According to rev-vdW-DF2//r2SCAN+rVV10, the reaction Ru(EtCp)2 → Ru(EtCp)* + EtCp* (Ru(EtCp)2 = bis(ethylcyclopentadienyl)ruthenium) at a full inhibitor layer of pyridine (bound by pyridine → C5H4N* + ½ H2; 4.6 per nm²) on Mo(110) (clean surface) (simulation cell cross-section 1.54 nm²) (remark: not checked against measurements; from a constrained structure, not a true saddle) has a TS energy relative to separated reactants of 6.28 eV, a surface reaction barrier starting from the adsorbed state of 6.94 eV and an ETS(inhibited) − ETS(uninhibited), each at its best site of 8.44 eV.
According to HSE06-D3(BJ)//r2SCAN+rVV10, the reaction O-[C3H9Si]* + MoCl5 → O-MoCl4* + [C3H9Si]Cl at a full inhibitor layer of (dimethylamino)trimethylsilane (bound by SiMe3(NMe2) + H* → SiC3H9* + C2H7N; 3.9 per nm²), less one molecule per cell, on amorphous Ta2O5 with 4.7 OH per 100 Å² of surface (simulation cell cross-section 1.27 nm²) (remark: not checked against measurements; one patch of a glass that a learned potential made; the slab has a lower form) has a TS energy relative to separated reactants of 1.99 eV, a surface reaction barrier starting from the adsorbed state of 2.67 eV, an adsorbed-product state energy with respect to the isolated reactants of 0.12 eV and an overall energy change of reaction from isolated reactants to isolated products of -0.39 eV.
At the rev-vdW-DF2//r2SCAN+rVV10 level, the reaction [C6H6N]* + Mo(NMe2)4 → NMe2* + [C6H6N]Mo(NMe2)3 (Mo(NMe2)4 = tetrakis(dimethylamido)molybdenum) at a full inhibitor layer of aniline (bound by aniline → C6H6N* + ½ H2; 4.5 per nm²) on clean TiN(100) surface (simulation cell cross-section 1.78 nm²) (remark: not checked against measurements; from a constrained structure, not a true saddle) shows a TS energy relative to separated reactants of 3.99 eV.
According to rev-vdW-DF2//r2SCAN+rVV10, the reaction [C2H3O2]* + MoOF4 → F* + [C2H3O2]MoOF3* at a full inhibitor layer of acetic acid (bound by AcOH + OH* → C2H3O2* + H2O; 5.4 per nm²), less one molecule per cell, on amorphous Al2O3 with 7.2 OH per 100 Å² of surface (simulation cell cross-section 1.11 nm²) (remark: not checked against measurements; an unconfirmed saddle; one patch of a glass that a learned potential made; the reference layer relaxed to a lower form; the slab has a lower form) has a TS energy relative to separated reactants of -0.07 eV and a surface reaction barrier starting from the adsorbed state of 0.79 eV.
At the rev-vdW-DF2//r2SCAN+rVV10 level, the reaction O-H* + MoCl5 → O-MoCl4* + HCl at a full inhibitor layer of butanethiol (bound by BuSH + OH* → C4H9S* + H2O; 3.3 per nm²) on amorphous HfO2 with 6.7 OH per 100 Å² of surface (simulation cell cross-section 1.19 nm²) (remark: not checked against measurements; from a constrained structure, not a true saddle; one patch of a glass that a learned potential made; the products lie above the transition state) shows a TS energy relative to separated reactants of 0.18 eV and an ETS(inhibited) − ETS(uninhibited), each at its best site of 1.81 eV.
According to ωB97M-V//r2SCAN+rVV10, the reaction O-H* + Ru(EtCp)(dmpd) → O-Ru(EtCp)* + Hdmpd (Ru(EtCp)(dmpd) = (2,4-dimethylpentadienyl)(ethylcyclopentadienyl)ruthenium) at a full inhibitor layer of (dimethylamino)trimethylsilane (bound by SiMe3(NMe2) + H* → SiC3H9* + C2H7N; 2.8 per nm²) on amorphous SiO2 with 4.1 OH per nm² (1.45 nm² cell) (remark: not checked against measurements; from a constrained structure, not a true saddle; one patch of a glass that a learned potential made; the slab has a lower form) has a TS energy relative to separated reactants of 2.03 eV, a surface reaction barrier starting from the adsorbed state of 2.78 eV and an ETS(inhibited) − ETS(uninhibited), each at its best site of 2.49 eV.
At the optB88-vdW//r2SCAN+rVV10 level, the reaction Mo(CO)6 → MoC6O6(NH2)* (in which the surface's Si-N bond parts, with what it took from the surface in brackets) at a full inhibitor layer of butanoic acid (bound by nPrCOOH + NH2* → C4H7O2* + NH3; 4.3 per nm²) on amorphous Si3N4 with surface densities of 4.3 NH2 and 4.3 NH per nm² (simulation cell cross-section 1.16 nm²) (remark: not checked against measurements; an unconfirmed saddle; its edge-sharing tetrahedra may be unusually reactive; one patch of a glass that a learned potential made; the slab has a lower form) shows a TS energy relative to separated reactants of 1.77 eV, a surface reaction barrier starting from the adsorbed state of 2.43 eV and an ETS(inhibited) − ETS(uninhibited), each at its best site of 0.86 eV.
According to ωB97M-V//r2SCAN+rVV10, the reaction O-[C3H9Si]* + Hf(NMe2)4 → O-Hf(NMe2)3* + [C3H9Si]NMe2 (Hf(NMe2)4 = tetrakis(dimethylamido)hafnium) at a full inhibitor layer of (dimethylamino)trimethylsilane (bound by SiMe3(NMe2) + H* → SiC3H9* + C2H7N; 3.0 per nm²) on hydroxylated monoclinic ZrO2(-111), with 4.5 bridging OH per nm² (1.33 nm² cell) (remark: not checked against measurements; from a constrained structure, not a true saddle) has a TS energy relative to separated reactants of 3.27 eV and a surface reaction barrier starting from the adsorbed state of 4.06 eV.
At the optB88-vdW//r2SCAN+rVV10 level, the reaction AlMe2(OiPr) → AlC4H10O* + CH3* (AlMe2(OiPr) = isopropoxodimethylaluminium) at a full inhibitor layer of aniline (bound by aniline → C6H6N* + ½ H2; 2.0 per nm²) on W(110) (clean surface) (simulation cell cross-section 1.48 nm²) (remark: not checked against measurements; a higher saddle may lie on the way) shows a TS energy relative to separated reactants of -1.30 eV, a surface reaction barrier starting from the adsorbed state of 0.16 eV and an ETS(inhibited) − ETS(uninhibited), each at its best site of 1.24 eV.
At the r2SCAN+rVV10 level, the reaction AlMe2(OiPr) → AlMe(OiPr)* + Me* (AlMe2(OiPr) = isopropoxodimethylaluminium) at a full inhibitor layer of aniline (bound by aniline → C6H6N* + ½ H2; 1.9 per nm²) on Ru(0001) (clean surface) (simulation cell cross-section 1.57 nm²) (remark: not checked against measurements) shows a TS energy relative to separated reactants of -1.46 eV, a surface reaction barrier starting from the adsorbed state of 0.59 eV and an adsorbed-product state energy with respect to the isolated reactants of -1.61 eV.
At the optB88-vdW//r2SCAN+rVV10 level, the reaction Ru(chd)(CO)3 → C9H7O3Ru* + H* (by C-H scission; Ru(chd)(CO)3 = tricarbonyl(1,3-cyclohexadiene)ruthenium) on Pt(111) (clean surface) (simulation cell cross-section 1.07 nm²) (remark: r2SCAN+rVV10 missed its lab check on barriers; its electronic state is in doubt) shows a TS energy relative to separated reactants of -1.81 eV.
At the r2SCAN on r2SCAN+rVV10 geometries level, the reaction Si-C + H2 → Si-H + H-C of one molecule with one Si-C bond in hydrogen-free a-SiOC containing 9 at.% carbon (Si42C10O64 cell) (attack at Si with 2 O and 2 C nearest neighbors, breaking a typical 1.89 Å bond to C, which has 4 Si neighbors and bond angles of 84°, 103° and 112° with that bond) (remark: barely checked against measurements; the glass is a bond-switching model; other bonds change too; probably about 0.2 eV too low, to judge by coupled cluster on molecules) shows a reaction barrier measured from the free molecule and the empty glass of 3.16 eV and an energy barrier relative to the most stable pre-reaction complex at the bond of 2.83 eV.
According to rev-vdW-DF2 on r2SCAN+rVV10 geometries, the reaction Si-N + CH3OH → Si-OCH3 + H-N of one molecule with one Si-N bond in amorphous Si36N22C28H54 (SiCN:H, [H] = 39 at.%) (minimum over the sampled bonds of this type) (remark: barely checked against measurements; the glass is a bond-switching model; probably about 0.2 eV too low, to judge by coupled cluster on molecules; the attacked bond doesn't fully break) has a reaction barrier measured from the free molecule and the empty glass of 0.39 eV.
At the PBE0-D3(BJ) on r2SCAN+rVV10 geometries level, the reaction Si-O + H2O → Si-OH + H-O of one molecule with one Si-O bond in OSG (SiCOH) with one methyl group per Si atom (modeled as Si22C22O33H66) (one bond selected for low TS and product energies, r = 1.65 Å, CN(attacked Si) = 3 O + 1 C, CN(leaving O) = 2 Si, angle at the leaving atom 128°) (remark: barely checked against measurements; the glass is a bond-switching model; probably about 0.2 eV too low, to judge by coupled cluster on molecules) shows a reaction barrier measured from the free molecule and the empty glass of 1.14 eV and an energy barrier relative to the most stable pre-reaction complex at the bond of 1.50 eV.
At the r2SCAN+rVV10 level, the reaction Si-CH3 + H2 → Si-H + CH4 of one molecule with one Si-CH3 bond in Si30C10O55H30 model of organosilicate glass (SiCOH) with a methyl-to-silicon ratio of 1:3 (minimum over the sampled bonds of this type) (remark: barely checked against measurements; the glass is a bond-switching model; probably about 0.2 eV too low, to judge by coupled cluster on molecules) shows a reaction barrier measured from the free molecule and the empty glass of 2.76 eV.
According to rev-vdW-DF2//r2SCAN+rVV10, the reaction O-H* + Hf(NMe2)4 → O-Hf(NMe2)3* + HNMe2 (Hf(NMe2)4 = tetrakis(dimethylamido)hafnium) at a full inhibitor layer of aniline (bound by aniline + OH* → C6H6N* + H2O; 3.8 per nm²), less one molecule per cell, on disordered RuO2 adlayer on Ru(0001) with surface OH coverage of 3.8 per nm² (model of native RuOx on Ru) (simulation cell cross-section 1.57 nm²) (remark: not checked against measurements; its electronic state is in doubt; one patch of a glass that a learned potential made; the top may be a constrained point on the way into the layer) has a TS energy relative to separated reactants of -0.18 eV and an ETS(inhibited) − ETS(uninhibited), each at its best site of 2.61 eV.
According to ωB97M-V//r2SCAN+rVV10, the reaction MoO2Cl* + H2 → MoHOCl(OH)* on amorphous MoO3 with 4.1 OH per nm² (a model of molybdenum's native oxide), carrying the product of O-H* + MoO2Cl2 → O-MoO2Cl* + HCl (simulation cell cross-section 1.46 nm²) (remark: not checked against measurements; one patch of a glass that a learned potential made; the precursor's own reaction is doubtful) has a TS energy relative to separated reactants of 1.53 eV and an adsorbed-product state energy with respect to the isolated reactants of 0.07 eV.
At the r2SCAN+rVV10 level, the reaction Si-C + H2 → Si-H + H-C of one molecule with one Si-C bond in amorphous SiOCN network in which 11% of the atoms are hydrogen (simulation cell Si40O40N18C10H14) (minimum over the sampled bonds of this type) (remark: barely checked against measurements; the glass is a bond-switching model; probably about 0.2 eV too low, to judge by coupled cluster on molecules) shows a reaction barrier measured from the free molecule and the empty glass of 1.67 eV.
According to rev-vdW-DF2//r2SCAN+rVV10, the reaction [C2H3O2]* + MoO2Cl2 → Cl* + [C2H3O2]MoO2Cl* at a full inhibitor layer of acetic acid (bound by AcOH + OH* → C2H3O2* + H2O; 4.1 per nm²), less one molecule per cell, on amorphous TiO2 with 4.1 OH per 100 Å² of surface (simulation cell cross-section 1.46 nm²) (remark: not checked against measurements; from a constrained structure, not a true saddle; one patch of a glass that a learned potential made) has a TS energy relative to separated reactants of -0.21 eV and a surface reaction barrier starting from the adsorbed state of 0.56 eV.
According to optB88-vdW//r2SCAN+rVV10, the reaction Ru(tmm)(CO)3 → Ru(tmm)(CO)2* + CO (Ru(tmm)(CO)3 = tricarbonyl(trimethylenemethane)ruthenium) at a full inhibitor layer of butylphosphonic acid (bound by BuPO3H2 + OH* → PC4H10O3* + H2O; 1.4 per nm²), less one molecule per cell, on amorphous WO3 surface bearing 4.1 OH groups per square nanometer, a model of the native oxide on W metal (simulation cell cross-section 1.46 nm²) (remark: not checked against measurements; an unconfirmed saddle; one patch of a glass that a learned potential made) has a TS energy relative to separated reactants of 0.62 eV, a surface reaction barrier starting from the adsorbed state of 1.53 eV and an ETS(inhibited) − ETS(uninhibited), each at its best site of -0.12 eV.
According to r2SCAN+rVV10, the reaction [C4H9O3P]H* + MoCl5 → [C4H9O3P]MoCl4* + HCl at a full inhibitor layer of butylphosphonic acid (bound by BuPO3H2 → PC4H10O3* + ½ H2; 5.4 per nm²) on Cu(111) (clean surface) (simulation cell cross-section 1.48 nm²) (remark: not checked against measurements; from a constrained structure, not a true saddle) has a TS energy relative to separated reactants of 2.46 eV.
At the HSE06-D3(BJ)//r2SCAN+rVV10 level, the reaction O-H* + HfCl4 → O-HfCl3* + HCl at a full inhibitor layer of 3-hexyne (bound by hexyne + H* → C6H11*; 2.8 per nm²), less one molecule per cell, on native copper oxide modeled as Cu2O(100) with 5.6 bridging OH nm⁻² (simulation cell cross-section 1.43 nm²) (remark: not checked against measurements; an unconfirmed saddle; other bonds change too) shows a TS energy relative to separated reactants of -1.24 eV, a surface reaction barrier starting from the adsorbed state of -0.04 eV and an ETS(inhibited) − ETS(uninhibited), each at its best site of -0.31 eV.
At the PBE0-D3(BJ) on r2SCAN+rVV10 geometries level, the reaction Si-O + H2O → Si-OH + H-O of one molecule with one Si-O bond in amorphous Na2Si2O5 (at one 1.67 Å bond picked for a low product, with the attacked Si bonded to 4 O, and the leaving O to 2 Si and 1 Na at angles of 92° and 150° to the bond) (remark: barely checked against measurements; a learned potential made the glass; other bonds change too; probably about 0.2 eV too low, to judge by coupled cluster on molecules; the search is unsure in glasses with a metal) shows a reaction barrier measured from the free molecule and the empty glass of 0.68 eV.
According to r2SCAN+rVV10, the reaction Si-O + HBr → Si-Br + H-O of one molecule with one Si-O bond in organosilicate glass (SiCOH) with CH2 as a quarter of its bridges (modelled as Si32C16O48H32) (at one 1.63 Å bond picked for a low transition state, with the attacked Si bonded to 3 O and 1 C, and the leaving O to 2 Si at an angle of 130° to the bond) (remark: barely checked against measurements; the glass is a bond-switching model; probably about 0.2 eV too low, to judge by coupled cluster on molecules; the attacked bond doesn't fully break) has a reaction barrier measured from the free molecule and the empty glass of 0.80 eV and an energy barrier relative to the most stable pre-reaction complex at the bond of 1.06 eV.